Computed values

| compound | symmetry | method | E_f [eV per atom] | experiment |
|---|---|---|---|---|
| Sr3AgHBrF3 | Pmmn | DFT (r2SCAN) | -2.65 | - |
| tetragonal barium strontium tin oxide (Ba4SrSn5O15) | #123 | r²SCAN+rVV10 | -2.55 | - |
| orthorhombic barium gold phosphide (Ba2AuP) | #63 | r²SCAN+rVV10 | -1.05 | - |
| triclinic B2GeO5 | #1 | hybrid DFT (HSE06) | -2.14 | - |
| tetragonal lithium zinc oxide (Li6ZnO4) | #137 | DFT (r2SCAN) | -1.94 | - |
| tetragonal Ge2OS7Si2 | #88 | DFT (r2SCAN) | -0.81 | - |
| tetragonal indium sulfide (In4S5) | #87 | DFT (r2SCAN) | -0.65 | - |
| trigonal gallium aluminum carbide (GaAl2C) | #156 | DFT (r2SCAN) | 0.06 | - |
| monoclinic bismuth telluride (Bi2Te3) | #12 | optB86b-vdW | -0.16 | Bi2Te3 (R-3m): formation enthalpy = -77.4 kJ/mol (298 K) |
| tetragonal cesium cadmium telluride (Cs4CdTe3) | #136 | r²SCAN+rVV10 | -1.09 | - |
| orthorhombic B4CoFeMnNi | #25 | DFT (r2SCAN) | -0.28 | - |
| Sc4In2O9 | P321 | hybrid DFT (HSE06) | -2.99 | - |
| Ge9Si | Imm2 | DFT (r2SCAN) | 0.00 | - |
| ReO3-type CaF6Hf | - | r²SCAN+rVV10 | -4.14 | - |
| monoclinic ordered In2Te3.5Se1.5 | #10 | r²SCAN+rVV10 | -0.38 | - |
| Sn2Ge | I41/amd | DFT (r2SCAN) | 0.05 | - |